First-principles data

compound, system, theory, remark, result
B at an Ta site in a-Ta₅₀C₂₅N₂₅, average over sites, RPBE on r2SCAN geometries, not checked against measurements; a learned potential made the glass, substitutional formation energy referenced to bulk B and bulk Ta 1.89 eV
Sb-doped Mo(111) (one substitutional Sb in the topmost layer), -, RPBE on rescaled rev-vdW-DF2 geometries, the same calculation in rev-vdW-DF2 missed its lab check on pure metals, formation energy of substitutional Sb at the Mo site relative to SbH₃(g) − 3/2 H₂(g) and Mo(s) -3.10 eV; energy change on moving the impurity to this site from an equivalent site 5.2 Å below the surface -3.28 eV
Zr in place of one N atom in the top plane of the TiN(100) surface, Zr relaxes off the site, rev-vdW-DF2, "this method missed its lab check on pure metals; metastable, as the impurity lies lower away from the site", "substitution energy of Zr for N, Zr from solid Zr, N returned to gaseous NH₃ minus 3/2 H₂ 4.93 eV; energy change on moving the impurity to this site from an equivalent site 4.3 Å below the surface -6.17 eV"
one In solute atom at a substitutional site 5.2 Å under the FM Ni(100) surface, -, RPBE on rescaled rev-vdW-DF2 geometries, the same calculation in rev-vdW-DF2 missed its lab check on pure metals, "ΔE for host + InH₃(g) → host with In replacing one Ni + 3/2 H₂(g) + Ni(s, ferromagnetic) -1.39 eV"
one ruthenium atom incorporated on the silicon sublattice of Ti₅Si₃ at 5.1 Å below the Si/Ti-terminated (0001) face, -, r2SCAN+rVV10 on rescaled rev-vdW-DF2 geometries, "the same calculation in rev-vdW-DF2 missed its lab check on pure metals; the slab may have a lower magnetic state; run without spin, though it may be magnetic", formation energy of substitutional Ru on the Si site (referenced to the elemental solids) 1.77 eV
Sb in place of one Si atom in the top plane of the Mo/Si-terminated tetragonal MoSi2(110) surface, Sb relaxes off the site, RPBE on rescaled rev-vdW-DF2 geometries, the same calculation in rev-vdW-DF2 missed its lab check on pure metals, formation energy of substitutional Sb at the Si site relative to SbH₃(g) − 3/2 H₂(g) and Si(s) -1.14 eV; energy change on moving the impurity to this site from an equivalent site 4.5 Å below the surface -2.31 eV
Ag-doped Ru(101̄1) (one substitutional Ag in the topmost layer), -, r2SCAN+rVV10 on rescaled rev-vdW-DF2 geometries, the same calculation in rev-vdW-DF2 missed its lab check on pure metals, formation energy of substitutional Ag on the Ru site (referenced to the elemental solids) -0.01 eV; energy change on moving the impurity to this site from an equivalent site 4.4 Å below the surface -1.86 eV
one hydrogen atom incorporated at the ruthenium lattice site 2.2 Å below the ruthenium/silicon-terminated (110) surface of RuSi with the CsCl-type structure, "vacancy formation included, H at the side of the vacancy", RPBE on rescaled rev-vdW-DF2 geometries, the same calculation in rev-vdW-DF2 missed its lab check on pure metals, "substitution energy E_sub, H on Ru site, μ_H = ½ μ(H₂, gas), μ_Ru = μ(bulk Ru) 2.57 eV; energy change on moving the impurity to this site from an equivalent site 4.2 Å below the surface -0.27 eV"
single Zn-for-Si substitution 5.0 Å under the mixed Ni–Si termination of NiSi(010), "shortest axis b, longest axis c", r2SCAN+rVV10 on rescaled rev-vdW-DF2 geometries, the same calculation in rev-vdW-DF2 missed its lab check on pure metals, formation energy of substitutional Zn on the Si site (referenced to the elemental solids) 0.70 eV
Zn at an Ir site in a-Ir₄₅Ta₅₅, average over sites, RPBE on r2SCAN geometries, not checked against measurements; a learned potential made the glass; only 2 sites gave a value, substitutional formation energy referenced to bulk Zn and bulk Ir 0.86 eV
substitutional Ir on one Si site 0.5 Å below the Si-terminated (112) surface of tetragonal WSi₂, -, r2SCAN+rVV10 on rescaled rev-vdW-DF2 geometries, the same calculation in rev-vdW-DF2 missed its lab check on pure metals, formation energy of substitutional Ir on the Si site (referenced to the elemental solids) 0.12 eV; energy change on moving the impurity to this site from an equivalent site 4.4 Å below the surface -2.43 eV
Si/Ti-terminated TiSi(210) with one outermost Si atom replaced by Zn, axes b < c < a, r2SCAN+rVV10 on rescaled rev-vdW-DF2 geometries, the same calculation in rev-vdW-DF2 missed its lab check on pure metals, formation energy of substitutional Zn on the Si site (referenced to the elemental solids) 1.66 eV; energy change on moving the impurity to this site from an equivalent site 5.0 Å below the surface 0.48 eV
Nb in place of one Rh atom 2.3 Å below the Al/Rh-terminated RhAl(110) surface, -, BEEF-vdW on rescaled rev-vdW-DF2 geometries, the same calculation in rev-vdW-DF2 missed its lab check on pure metals, formation energy of substitutional Nb on the Rh site (referenced to the elemental solids) 2.57 eV; energy change on moving the impurity to this site from an equivalent site 4.3 Å below the surface -0.54 eV
Li at an W site in a-Ru₄₆W₂₈N₂₆, average over sites, PBEsol on r2SCAN geometries, not checked against measurements; a learned potential made the glass; only 2 sites gave a value, substitutional formation energy referenced to bulk Li and bulk W 0.59 eV
Ti(0001) slab with a single Ga-for-Ti substitution at 2.2 Å depth, -, BEEF-vdW on rescaled rev-vdW-DF2 geometries, "the same calculation in rev-vdW-DF2 missed its lab check on pure metals; magnetic, but relaxed without spin", formation energy of substitutional Ga at the Ti site relative to GaH₃(g) − 3/2 H₂(g) and Ti(s) -2.25 eV; energy change on moving the impurity to this site from an equivalent site 4.5 Å below the surface 0.21 eV
one magnesium atom incorporated on the silicon sublattice of ScSi at 5.4 Å below the scandium-terminated (010) face, c < a < b setting, rev-vdW-DF2, this method missed its lab check on pure metals, formation energy of substitutional Mg on the Si site (referenced to the elemental solids) 2.42 eV
Pd in place of one Ti atom 4.6 Å below the Si/Ti-terminated C54-TiSi2(131) surface, axes a < b < c, RPBE on rescaled rev-vdW-DF2 geometries, the same calculation in rev-vdW-DF2 missed its lab check on pure metals, formation energy of substitutional Pd on the Ti site (referenced to the elemental solids) 1.12 eV
Au at an Ru site in a-Ru₈₀P₂₀, average over sites, r²SCAN, not checked against measurements; a learned potential made the glass, substitutional formation energy referenced to bulk Au and bulk Ru 0.85 eV
"Pd_Si in NbSi₂(101̄2) (Si termination, depth 4.1 Å)", -, RPBE on rescaled rev-vdW-DF2 geometries, the same calculation in rev-vdW-DF2 missed its lab check on pure metals, formation energy of substitutional Pd on the Si site (referenced to the elemental solids) 1.40 eV
Zr at an W site in a-W₆₄B₂₀N₁₆, average over sites, PBEsol on r2SCAN geometries, not checked against measurements; a learned potential made the glass, substitutional formation energy referenced to bulk Zr and bulk W -0.51 eV
Zr on Ni's site in amorphous Ni55W45, mean over sites, PBEsol on r2SCAN geometries, not checked against measurements; a learned potential made the glass, substitutional formation energy referenced to bulk Zr and bulk Ni 0.56 eV
La at an Ta site in a-Ta₅₀N₃₂O₁₈, average over sites, r²SCAN, not checked against measurements; a learned potential made the glass, substitutional formation energy referenced to bulk La and bulk Ta 1.20 eV
Sn in place of one Si atom 0.4 Å below the Si-terminated ZrSi2(021) surface, axes c < a < b, RPBE on rescaled rev-vdW-DF2 geometries, the same calculation in rev-vdW-DF2 missed its lab check on pure metals, substitution energy referenced to solid α-Sn and solid Si -0.32 eV
Ge on Ta's site in amorphous Ru37Ta37N26, mean over sites, r²SCAN, not checked against measurements; a learned potential made the glass; only 2 sites gave a value, substitutional formation energy referenced to bulk Ge and bulk Ta 2.20 eV